We ran r2SCAN meta-GGA on CH4N2Se [No. 26] (+5.4% shear deformation between [100] and [001]) and found that its CBM effective mass is 1.94 m₀.
We ran HSE06 hybrid DFT on ZnAl4As4S [No. 160] ((0001)-plane biaxial strain: -2.4%) and found that its theoretical E_g is 1.88 eV.
When Cu2Ga2Sn [No. 164] (same cell size and shape as Rh2Ga2Sn) is calculated with DFT (PBEsol), the mean nearest-neighbor separation is 2.471 Å and the mean distance d_avg of the 11 nearest atoms from the Cu site is 2.758 Å.
When Ir3Si [No. 140] ((001)-plane biaxial strain: +1.5%) is calculated with DFT (PBEsol), the volume per atom is 13.8 Å^3/atom.
We ran WC on B19 TiPd [No. 51] and found that its electronic density of states near the Fermi level (within about 0.4 eV) is 1.200 states/eV per atom.
We ran r2SCAN meta-GGA on YRuPO [No. 129] ((001)-plane biaxial strain: +1%) and found that its electronic density of states near the Fermi level (within about 0.2 eV) is 0.289 states/eV per atom, its E(ε) − E(0) is 2.854 meV atom⁻¹ and its average in-plane stress (σ_xx + σ_yy)/2 (tensile > 0) is 2.759 GPa.
We ran optPBE-vdW on AgCu2O4 [Imma] (remark: doubtful: it includes the strain energy of another functional's geometry) and found that its total energy minus that of the P-1 configuration in which 67% of pairs are unlike is 48.97 meV atom⁻¹.
We ran HSE06 hybrid DFT on La2Ni3MnGa4 [No. 115] and found that its net magnetization is 0.40 Bohr magnetons per atom.